First-principles data

disulfur dinitride(010) [P21/c, no. 14] by r²SCAN+rVV10 → surface energy 0.18 J/m²
Ag2PbF8(001) [C2/m, no. 12] by r²SCAN+rVV10 → surface energy 0.29 J/m²
NiIr3 [I4/mmm], (110) surface by r²SCAN+rVV10 → surface energy 3.22 J/m²
HoPt(101) [Cmcm, no. 63] by r2SCAN meta-GGA → surface energy 1.21 J/m²
Ta3Al2C [P4132], (111) surface by r2SCAN meta-GGA → surface energy 2.61 J/m²
chalcopyrite zinc tin arsenide(101) [I-42d, no. 122] by r2SCAN meta-GGA → surface energy 0.66 J/m²
Y3GaS6(110) [Cmc21, no. 36] by r²SCAN+rVV10 → surface energy 0.77 J/m²
ErRhIn(11-20) [P-62m, no. 189] by r2SCAN meta-GGA → surface energy 1.36 J/m²
WSi [P213], (211) surface by r2SCAN meta-GGA → surface energy 2.63 J/m²
FeSi-type ZrSb(201) by r2SCAN meta-GGA → surface energy 1.20 J/m²
CuZn2GaTe4(110) [I-42m, no. 121] by r2SCAN meta-GGA → surface energy 0.34 J/m²
Y4Al4O11(010) [P1, no. 1] by r2SCAN meta-GGA → surface energy 1.59 J/m²
alpha-KNO3 [Pnma], (100) surface by r2SCAN meta-GGA → surface energy 0.16 J/m²
Ti3Nb3Sn2(10-10) [R32, no. 155] by r2SCAN meta-GGA → surface energy 1.85 J/m²
YPd3S4(211) [Pm-3n, no. 223] by r2SCAN meta-GGA → surface energy 0.81 J/m²
Tb5S7(20-3) [C2/m, no. 12] by r²SCAN+rVV10 → surface energy 0.95 J/m²
Cd4ZnTe5(211) [I-4, no. 82] by r2SCAN meta-GGA → surface energy 0.39 J/m²
Sr2ZrPt7Ge3 [I-4m2], (114) surface by r2SCAN meta-GGA → surface energy 1.27 J/m²
magnesium orthosilicate(02-21) [P-3m1, no. 164] by r2SCAN meta-GGA (remark: may be polar) → surface energy 1.63 J/m²
HfNb2Mo [Fm-3m], (210) surface by r2SCAN meta-GGA → surface energy 2.27 J/m²
hexagonal TbPdAl(21-31) by r2SCAN meta-GGA → surface energy 1.41 J/m²
LiSiB [F-43m], (110) surface by r²SCAN+rVV10 → surface energy 1.92 J/m²
Zn2Sn2Sb3P(001) [C2, no. 5] by r²SCAN+rVV10 → surface energy 0.67 J/m²
Hf4BN3(100) [Pm-3m, no. 221] by r2SCAN meta-GGA → surface energy 1.68 J/m²
Ag2AlBS4(101) [I-4, no. 82] by r2SCAN meta-GGA → surface energy 0.37 J/m²
KScGe2O6(11-1) [C2/c, no. 15] by r2SCAN meta-GGA → surface energy 0.80 J/m²
Y2B4C(401) [Pbam, no. 55] by r2SCAN meta-GGA → surface energy 1.79 J/m²
monoclinic Sr2CdWO6(010) by r2SCAN meta-GGA → surface energy 1.02 J/m²
nickel pyrovanadate(100) [P21/c, no. 14] by r2SCAN meta-GGA → surface energy 0.85 J/m²
manganese orthotellurate(21-31) [R-3, no. 148] by r²SCAN+U → surface energy 0.91 J/m²
SrCaPb(112) [Pnma, no. 62] by r2SCAN meta-GGA → surface energy 0.69 J/m²
AgCu2AsTe4(112) [I-42m, no. 121] by r2SCAN meta-GGA → surface energy 0.30 J/m²